First-principles data

compound & space group & case & theory & result \\
\hline
Tl$_3$NbS$_4$ & I$\bar{4}$3m, no. 217 & - & r2SCAN and r2SCAN+rVV10 & largest Pockels coefficient 0.96 pm/V; largest n3r 16.7 pm/V; largest n3r over the permittivity along the field 0.94 pm/V; refractive index 2.59 \\
AgCd$_2$GaTe$_4$ & I$\bar{4}$2m, no. 121 & hole transport & HSE06+SOC & Seebeck coefficient at 900 K (doping 1e+18 per cm³) 616 μV/K; Seebeck coefficient at 900 K (doping 1e+19 per cm³) 420 μV/K; Seebeck coefficient at 900 K (doping 1e+20 per cm³) 231 μV/K; Seebeck coefficient at 900 K (doping 1e+21 per cm³) 86 μV/K \\